crystal	system	theory	remark	E_t − E_v (-1/-2), Si [eV]
a Si vacancy near the interface of SiO2 on Si(001) (model 3)	4.8 Å into the Si from interface 2, at a site bonded to 4 Si	TASK	one site in one model; one charge is only metastable; a nearby site is lower; a lower state of another sort isn't counted; the defect moves or rebonds away from this site; the carrier is trapped on other atoms nearby; not converged with the cell's size; the same calculation in HSE06 missed its lab check	1.21